DFT results

DFT-PBEsol run on interfacial diffusion of P at the Rh(111)/α-quartz SiO2(0001) coincidence interface with O termination, periodic interface cell with 13:4 surface cells, 13.9° between the lattices, SiO2 strain -1.5% × -1.5% (remark: the same calculation in r2SCAN missed its lab check; an idealized interface) finished: E(substitutional P) − E(most stable P state there) = 0.08 eV, relative energy of the substitutional P–vacancy pair on Rh sites, referenced to the most stable P state there = 0.27 eV
RPBE run on P diffusion along the (20-21)[1-210] symmetric tilt grain boundary in hcp Ru (remark: the same calculation in r2SCAN missed its lab check) finished: E(substitutional P) − E(most stable P state there) = 0.00 eV, relative energy of the substitutional P–vacancy pair on Ru sites, referenced to the most stable P state there = 1.22 eV, interstitial or interstitialcy P defect energy, with the most stable P state there as zero = 1.21 eV
DFT-r2SCAN run on P lattice diffusion in bcc Mo (remark: this method missed its lab check) finished: E(substitutional P) − E(most stable P state there) = 0.00 eV, relative energy of the substitutional P–vacancy pair on Mo sites, referenced to the most stable P state there = 2.67 eV, interstitial or interstitialcy P defect energy, with the most stable P state there as zero = 3.84 eV